Zn6Ga5Al (C2/m)
functional: DFT (r2SCAN)
remark: metallic, and in good metals electrons carry most of the heat
bulk over shear modulus: 3.06
longitudinal sound speed: 4.01 km/s
transverse sound speed: 1.91 km/s
mean sound speed: 2.15 km/s
Debye temperature: 254 K
minimum lattice thermal conductivity: 0.69 W/(m K)

CaYCuSeS2 (Cmcm)
functional: r2SCAN shifted to the HSE06 gap
refractive index at 589 nm (along a): 2.68
refractive index at 589 nm (along b): 2.61
refractive index at 589 nm (along c): 2.68

Mg2Ga5Al2 (P-1)
functional: DFT (r2SCAN)
width of hyperbolic range: 0.00 eV
mean interband ε2 from 800 to 2500 nm: 62

δ-Ni2Al3
functional: DFT (r2SCAN)
resistivity times mean free path along worst axis: 20.9 ×10⁻¹⁶ Ω m²

NpZrS4 (C2/m)
functional: r2SCAN+rVV10 shifted to the HSE06 gap
refractive index at 589 nm (nearly perpendicular to the bc plane): 2.54
refractive index at 589 nm (along b): 2.94
refractive index at 589 nm (at 3° from c): 3.03

Pd6GaSn2 (P-62m)
functional: DFT (r2SCAN)
unscreened plasma energy of free electrons: 5.64 eV
least unscreened plasma energy over polarisations: 5.54 eV
lowest plasmon: 17.58 eV
sunlight absorbed by an opaque piece: 41 %
daylight through a 10 nm film: 20 %
width of hyperbolic range: 0.00 eV

B2 HfPd
functional: DFT (r2SCAN)
volume: 18.1 Å³ per atom

TiCrIrGa (F-43m)
functional: DFT (r2SCAN)
hydrostatic bulk modulus: 161 GPa

CeMg2Rh3 (P-3m1)
functional: DFT (r2SCAN)
reflectance (450 nm): 53 %
reflectance (550 nm): 57 %
reflectance (633 nm): 57 %
reflectance (650 nm): 58 %

Li4TiMoO6 (C2)
functional: r2SCAN+U shifted to the HSE06 gap
refractive index at 589 nm (along c): 2.11
refractive index at 589 nm (nearly perpendicular to the bc plane): 2.34
refractive index at 589 nm (nearly perpendicular to the ac plane): 2.40

Ba3Yb2MoO9 (P-3m1)
functional: DFT (r2SCAN)
electron density of states mass: 16 m_e
effective density of conduction states at 300 K: 1.6e+21 per cm³
distance to the next conduction band of its spin: 0.00 eV
hole mass: 9.9 m_e
hole density of states mass: 5.3 m_e
effective density of valence states at 300 K: 3.1e+20 per cm³

Mg4Ni5Bi4 (R3m)
functional: DFT (r2SCAN)
formation energy: -0.14 eV per atom

BiIn2AlS6 (C2/c)
functional: r2SCAN+rVV10
elastic constant (C46): 5.4 GPa

AcBeThN3 (P2_1/m)
functional: DFT (r2SCAN)
electron density of states mass: 0.61 m_e
effective density of conduction states at 300 K: 1.2e+19 per cm³
distance to the next conduction band: 0.89 eV
hole mass: 0.82 m_e
hole density of states mass: 1.9 m_e
effective density of valence states at 300 K: 6.5e+19 per cm³

Na5Nd4Si4O16F (I-4)
functional: hybrid DFT (HSE06)
remark: 4f levels left out
calculated least direct gap: 6.36 eV

Cr4O3F9 (P1)
functional: r2SCAN+U shifted to the HSE06 gap
onset of direct absorption at 10 per μm: 1.92 eV